La4Mn3Sb8 (space group I-42m) | r2SCAN+rVV10 | electrons per atom (filled shells, La 5d): 2.2 | electrons per atom (filled shells, La 4f): 0.2 | band centre from the Fermi level (filled shells, La 4f): -1.92 eV | electrons per atom (filled shells, Mn 3d): 5.5 | band centre from the Fermi level (filled shells, Mn 3d): -3.95 eV | electrons per atom (filled shells, Sb 5s): 1.6
cobalt indium titanium sulfide (CoInTiS₃) (space group P2₁/m) | r2SCAN meta-GGA | Curie Weiss temperature: -370 K
yttrium ruthenium germanide (Y₃Ru₂Ge₄) (space group C2/m) | r2SCAN meta-GGA | plasma frequency: 2.81 eV | rms Fermi velocity: 3.62 ×10⁵ m/s | resistivity times mean free path: 24.0 ×10⁻¹⁶ Ω m² | lowest plasma frequency: 1.99 eV | highest plasma frequency: 3.14 eV | resistivity times mean free path along best axis: 18.7 ×10⁻¹⁶ Ω m²
Pr₂Y₂BBr₅ (space group C2/m) | r2SCAN+rVV10 | formation energy: -1.63 eV per atom
FrCeZnTe3 (space group Cmcm) | r2SCAN+rVV10 shifted to the HSE06 gap | refractive index at 589 nm (along a): 2.55 | refractive index at 589 nm (along b): 2.39 | refractive index at 589 nm (along c): 2.56
Cs₂GeSiTe₄ (space group Fddd) | r2SCAN+rVV10 | field gradient Vzz (Cs): 6.77 ×10²¹ V/m² | field gradient's asymmetry (Cs): 0.41 | quadrupole coupling size (Cs): 0.561 MHz | highest NQR line (Cs): 0.118 MHz | field gradient Vzz (Ge): -1.02 ×10²¹ V/m² | field gradient's asymmetry (Ge): 0.52
La-Rh-Ir compound La₈Rh₂Ir₃ (space group C2/m) | r2SCAN meta-GGA | volume: 30.9 Å³ per atom
Pu-Ag-Sn compound PuAgSn (space group P6₃/mmc) | r2SCAN meta-GGA | reflectance (450 nm): 48 % | reflectance (550 nm): 53 % | reflectance (633 nm): 54 % | reflectance (650 nm): 55 %
C₁₀H₁₀N₄O₂ (space group C2/c) | r2SCAN+rVV10 | nearest neighbours (C–H): 1.08 Å | nearest neighbours (C–O): 1.21 Å | nearest neighbours (C–N): 1.32 Å
strontium manganese germanide (SrMnGe₂) (space group P2₁/m) | r2SCAN meta-GGA | plasma frequency: 3.02 eV | rms Fermi velocity: 4.89 ×10⁵ m/s | resistivity times mean free path: 28.5 ×10⁻¹⁶ Ω m² | lowest plasma frequency: 1.80 eV | highest plasma frequency: 3.97 eV | resistivity times mean free path along best axis: 17.0 ×10⁻¹⁶ Ω m²
potassium silver manganese bromide (KAgMnBr₅) (space group C2/c) | r2SCAN+U+rVV10 | field gradient Vzz (Mn): 2.32 ×10²¹ V/m² | field gradient's asymmetry (Mn): 0.47 | quadrupole coupling size (Mn): 18.5 MHz | highest NQR line (Mn): 5.33 MHz
Y2AgSi2 (space group C2/m) | r2SCAN meta-GGA | log moment slope with log volume: 0.37 | hydrostatic bulk modulus: 92.9 GPa